Calculated properties

According to optB88-vdW//rev-vdW-DF2, the H-loss step CHCCC* → CCCC* + H* on the ScSi(010) slab (Sc/Si-terminated, bulk cell edges c < a < b) (remark: not checked against measurements) has a reaction energy at infinite separation of the adsorbed species of -0.02 eV.
At the rev-vdW-DF2 level, the reaction CH3CH2OH* → CH2CH2OH* + H* on Ru(0001) precovered with 3.1 Me-amd per nm² (1.59 nm² cell, Me-amd: N,N'-dimethylacetamidinate) (remark: not checked against measurements) shows a reaction energy at infinite separation of the adsorbed species of 0.49 eV.
At the RPBE//rev-vdW-DF2 level, AlF2I_ads → AlFI_ads + F_ads on aluminum-terminated NiAl(100) (remark: this method puts whole depositions too far uphill) shows a reaction energy at infinite separation of the adsorbed species of 0.04 eV.
According to r2SCAN+rVV10//rev-vdW-DF2, the surface step TiF4* + SiCl3* → TiF3* + SiCl3F* on the Si/Ti-terminated (0001) face of Ti5Si3 (remark: this method puts whole depositions too far uphill; run without spin, with rev-vdW-DF2's change with spin added; the program warned about an electronic state) has a reaction energy at infinite separation of the adsorbed species of 0.50 eV.
At the optB88-vdW//rev-vdW-DF2 level, the loss of one H atom from adsorbed CCOH to the Ir(100) surface, leaving CCO* and H* (remark: not checked against measurements) shows a reaction energy at infinite separation of the adsorbed species of -0.46 eV.
At the optB88-vdW//rev-vdW-DF2 level, the decomposition of Si3H8* to SiH3SiH2* + SiH3* on amidinate-covered Ni/Si-terminated NiSi(111) at 1.3 iPr-amd/nm² (1.54 nm² cell, iPr-amd: N,N'-diisopropylacetamidinate) (remark: not checked against measurements; an adsorbed state may be short-lived; only a state on top of the layer, and a chemisorbed one may have been missed; it may split as it lands) shows a reaction energy at infinite separation of the adsorbed species of -1.44 eV.
According to HSE06-D3(BJ)//r2SCAN+rVV10 with a CCSD(T) cluster correction, the reaction Si-H* + SiH3Me → Si-SiH2Me* + H2 (ligand exchange on a hydrogen-ended surface) on (2×1) dimer reconstruction of silicon (100) bearing one chemisorbed hydrogen atom on each dimer atom (1.18 nm² supercell) (remark: not checked against measurements; a state may be no true minimum) has an energy of reaction with all products still adsorbed, relative to the isolated reactants of -0.26 eV and an energy of desorption of the volatile reaction product of 0.06 eV.
At the ωB97M-V//r2SCAN+rVV10 level, the reaction O-H* + O-Ti(C5Me5)(OMe)2* → (O)2Ti(C5Me5)(OMe)* + MeOH (later ligand exchange; following O-H* + Ti(C5Me5)(OMe)3 → O-Ti(C5Me5)(OMe)2* + MeOH; the grafted Ti is bonded to one O of the surface) on hydroxylated anatase TiO2(001), with 4.7 terminal OH per nm² (1.28 nm² cell) (remark: not checked against measurements) shows a reaction energy ΔEr to the isolated products of 0.60 eV, an energy of reaction to the separated products, best of the sites examined of 0.36 eV, an energy change of reaction up to the adsorbed products of 0.15 eV and a desorption energy of the volatile product of 0.45 eV.
At the optB88-vdW//rev-vdW-DF2 level, the reaction SiF(CH3)2* → Si(CH3)2* + F* on Pt(111) (remark: not checked against measurements) shows a reaction energy at infinite separation of the adsorbed species of 1.55 eV.
At the rev-vdW-DF2 level, SiH2Cl2* → SiHCl2* + H* on the Si-terminated NiSi2(111) surface with 5.2 CH2CHCH2/nm² preadsorbed (surface cell area 1.15 nm²) (remark: not checked against measurements; the surface itself rearranges; the layer has a lower arrangement that the search missed; the search may have missed a lower arrangement of the layer) shows a reaction energy at infinite separation of the adsorbed species of -0.05 eV.
According to RPBE//rev-vdW-DF2, the reaction MoO2(acac)2* + H* → MoO2(acac)* + Hacac* on Mo(111) (Hacac: acetylacetone (enol), acac: acetylacetonate) (remark: this method puts whole depositions too far uphill) has a reaction energy at infinite separation of the adsorbed species of 0.09 eV.
At the RPBE//r2SCAN+rVV10 level, the ligand transfer F* + SiCl4 → Cl* + SiFCl3, which hands Cl to a top In atom (originally bonded to 6 F; already with 2 Cl in place of as many F) on InF3(01-12) (1.17 nm² cell) (remark: not checked against measurements; other bonds change too) shows a ΔE_rxn (separated reactants → separated products) of -0.04 eV, an energy of the adsorbed products relative to the separated reactants, before desorption of 0.00 eV and an energy to desorb the gaseous product of -0.04 eV.
According to RPBE//r2SCAN+rVV10, the reaction SiHCl* → SiCl* + H* (decomposition of an adsorbed fragment; the group's H moves to a surface Si atom that is two bonds from its site) bridging the two atoms of one dimer (Si and Si) on otherwise clean Si0.5Ge0.5(001)-2×1, strained to the lattice of Si (−2.0%) (2.36 nm² cell) (remark: not checked against measurements; one random arrangement of the alloy) has a ΔE_rxn of 0.18 eV.
At the RPBE//r2SCAN+rVV10 level, the reaction SiH2(g) + Cl* → SiH2Cl* (insertion in a surface bond) at a surface Ge atom on Cl-covered Ge(001)-2×1 (2.56 nm² cell) (remark: not checked against measurements; a structure isn't fully relaxed; other bonds change too) shows a reaction energy from separated reactants to product of -2.70 eV.
According to RPBE//rev-vdW-DF2, the reaction AlHCl2* → AlCl2* + H* on Al-terminated D023-ZrAl3(110) (remark: this method puts whole depositions too far uphill) has a reaction energy at infinite separation of the adsorbed species of 0.11 eV.
At the r2SCAN on r2SCAN+rVV10 geometries level, the reaction Si-O + CH3OH → Si-OCH3 + H-O of one molecule with one Si-O bond in amorphous SiO2 with one OH group to six Si (modelled as Si36O75H6) (at one 1.61 Å bond picked for a low product, with the attacked Si bonded to 4 O, and the leaving O to 2 Si at an angle of 141° to the bond) (remark: the same calculation in r2SCAN+rVV10 missed its lab check on reaction energies; the glass is a bond-switching model) shows a reaction energy ΔE referenced to the isolated molecule and the bare glass, negative if favorable of -0.35 eV.
According to rev-vdW-DF2//r2SCAN+rVV10, the reaction H2S → SH* + H* (dissociative adsorption) on bare, siloxane-bridged (0001) surface of α-quartz SiO2 (1.44 nm² supercell) (remark: not checked against measurements) has a reaction energy referenced to the separated reactants, for the most favorable site found of -0.20 eV.
According to RPBE//rev-vdW-DF2, the SiH3SiH2SiH2–H bond-breaking step Si3H8* → SiH3SiH2SiH2* + H* on Si-terminated t-MoSi2(112) with 4.0 N(CH3)2 nm⁻² preadsorbed (surface cell area 1.24 nm²) (remark: not checked against measurements) has a reaction energy at infinite separation of the adsorbed species of 0.08 eV.
At the RPBE//rev-vdW-DF2 level, SiCl2(CH3)2* dissociation into SiCl2CH3* and CH3* on Cu(111) (remark: not checked against measurements) shows a reaction energy at infinite separation of the adsorbed species of 1.09 eV.
At the RPBE//rev-vdW-DF2 level, the loss of one H atom from adsorbed NH2 to the Al/Ru-terminated RuAl(110) surface, leaving NH* and H* (remark: not checked against measurements) shows a reaction energy at infinite separation of the adsorbed species of -0.39 eV.
At the r2SCAN+rVV10 level, the ligand transfer F* + HBr → Br* + HF, which hands Br to a top Zr atom (originally bonded to 5 F and 3 O) on fluorinated (-111) facet of m-ZrO2 carrying 18.0 F per square nanometre (1.33 nm² surface cell) (remark: not checked against measurements; the ligand ends on another atom; the starting site has a lower form; the surface is metastable, as it has a lower form) shows a ΔE from the most strongly bound state found to the isolated products of 0.82 eV.
According to optB88-vdW//rev-vdW-DF2, the reaction SiHOCH3* → SiOCH3* + H* on Si-terminated ZrSi2(021) (axes c < a < b) (remark: not checked against measurements) has a reaction energy at infinite separation of the adsorbed species of -0.53 eV.
At the RPBE//rev-vdW-DF2 level, C2H5* → C2H4* + H* on η2-CuAl(001) (Al/Cu-terminated, axis convention b < c < a) (remark: not checked against measurements) shows a reaction energy at infinite separation of the adsorbed species of 0.29 eV.
According to r2SCAN+rVV10, the etch step *SH + *SH → *S + H2S(g) (H2S forming from SH and a neighbouring SH; once the site has reacted with 2 HBr) on zb-ZnS(110), bare (1.22 nm² surface cell) (remark: not checked against measurements; other bonds change too; the initial surface may have a lower form) has a reaction energy with products at infinite separation, best site found of 0.71 eV.
According to RPBE//rev-vdW-DF2, the loss of one H atom from adsorbed CHCHCCH to the Rh(100) surface, leaving CHCCHC* and H* (remark: not checked against measurements) has a reaction energy at infinite separation of the adsorbed species of 0.15 eV.
At the RPBE//r2SCAN+rVV10 level, the reaction CH3* + H* → CH4(g) (recombinative desorption) at an atom of a step's edge and a top atom bonded to it (C-CH3 and Si-H) on otherwise H-covered 4H-SiC(0001) with bilayer steps (2.62 nm² cell) (remark: not checked against measurements) shows a reaction energy ΔEr to the isolated products of 1.10 eV.
At the RPBE//rev-vdW-DF2 level, the reaction Co(acac)3* → Co(acac)2* + acac* on Si-terminated CoSi2(111) precovered with 4.0 Si per nm² (1.49 nm² cell, acac: acetylacetonate) (remark: this method puts whole depositions too far uphill; the surface itself rearranges) shows a reaction energy at infinite separation of the adsorbed species of -0.72 eV.
At the optB88-vdW//rev-vdW-DF2 level, the reaction Ti(CH3)2Cp2* → Ti(CH3)2(Cp)* + (Cp)* on Si-terminated TiSi(210) (axes b < c < a) (remark: this method puts whole depositions too far uphill) shows a reaction energy at infinite separation of the adsorbed species of -1.07 eV.
At the PBE0-D3(BJ) on r2SCAN+rVV10 geometries level, the reaction Si-O + H2S → Si-SH + H-O of one molecule with one Si-O bond in FSG (SiOF) with 7 at.% F (modeled as Si36F8O68) (scission of a representative 1.62 Å bond, with 4 O around the attacked silicon and 2 Si subtending 142° at the leaving oxygen) (remark: the same calculation in r2SCAN+rVV10 missed its lab check on reaction energies; the glass is a bond-switching model) shows a reaction energy ΔE referenced to the isolated molecule and the bare glass, negative if favorable of 1.39 eV.
According to rev-vdW-DF2//r2SCAN+rVV10, the reaction O-H* + Si2Cl6 → O-Si(SiCl3)Cl2* + HCl (first ligand exchange; SiCl3 = trichlorosilyl) on β-Si3N4(0001) with 6.0 OH and 6.0 NH per nm² (1.50 nm² cell) (remark: not checked against measurements) has a ΔE_rxn (separated reactants → separated products) of -0.40 eV.
At the HSE06-D3(BJ)//r2SCAN+rVV10 level, the reaction O-H* + O-Ga(OH)2* → (O)2Ga(OH)* + H2O (condensation; following O-H* + GaMe3 → O-GaMe2* + CH4 and then O-GaMe2* + H2O → O-GaMe(OH)* + CH4 and then O-GaMe(OH)* + H2O → O-Ga(OH)2* + CH4; the grafted Ga is bonded to one O and one OH of the surface) on α-Al2O3(0001) bearing 15.3 bridging OH per nm² (hydroxylated) (1.37 nm² supercell) (remark: not checked against measurements) shows a ΔE_rxn (to separated products) of 1.14 eV, a reaction energy at the most stable site found, to the separated products of 0.27 eV, an E_adsorbed products − E_reactants, before desorption of 0.35 eV and an energy of desorption of the volatile reaction product of 0.79 eV.
At the rev-vdW-DF2 level, the reaction HfH(NH)F* → Hf(NH)F* + H* on Hf/N-terminated HfN(100) (remark: this method puts whole depositions too far uphill) shows a reaction energy at infinite separation of the adsorbed species of 0.43 eV.